| Formula | Case | Functional | Remark | Result |
|---|---|---|---|---|
| bare, unpassivated (-111) surface of the monoclinic polymorph of HfO2 | surface Hf atom (bonded to 6 O, and to Cl of the adsorbate; 1.3 Å below the adsorbate-free surface's top heavy atom) beside intact adsorbed AlMe2Cl, coverage 0.76 × 10¹⁴ cm⁻² | r2SCAN on r2SCAN+rVV10 geometries | - | Bader effective charge of hafnium in the ground state 2.63 e; Hf Bader charge (core-hole state, incl. hole charge) 2.75 e |
| AB-type thermal ALD process for Ru on Ru(0001) (A = Ru(MeCp)2, B = H2) | doses: 10 Pa for 2 s then 100 Pa for 10 s, with 5 s purges | a mean-field microkinetic model on r2SCAN+rVV10//rev-vdW-DF2 (worse than guessing on published processes) | this model missed its lab check; the model has no sink for the precursor's carbon, so any that stays limits growth; no growth of Ru, with solid C favoured; that may be false, as this functional puts deposition too far uphill | net Ru deposition per ALD cycle at 100 °C 0.00 atoms/nm²; net Ru deposition per ALD cycle at 200 °C 0.00 atoms/nm²; net Ru deposition per ALD cycle at 300 °C 0.00 atoms/nm² |
| gas-phase formation of W(SiHCl2)Cl4 and HCl from WCl5 and SiH2Cl2 by silylation | - | r2SCAN-D4//ωB97X-D3(BJ) | not checked against measurements; strong spin-orbit coupling is left out | heat of reaction ΔH at 298 K 77.8 kJ/mol |
| amorphous SiO2 with 4.1 OH per nm² | etch step (*O)SiF3 + H2O(g) → *OH + SiF3(OH)(g) (H2O breaking the last Si-O back bond; once the site has reacted with 1 HF), at a site where one Si atom starts bonded to F at 1.56, F at 1.57, F at 1.57, O at 1.59 Å, 1.45 nm² cell | HSE06-D3(BJ)//r2SCAN+rVV10 | r2SCAN+rVV10 missed its lab check on barriers; a higher saddle may lie on the way; one patch of a glass that a learned potential made; one site of one small amorphous model; the surface is metastable, as it has a lower form | intrinsic activation energy (relative to the adsorbed reactant) 1.23 eV; energy of the transition state relative to the isolated reactants 0.45 eV; backward barrier from the adsorbed product state 1.09 eV |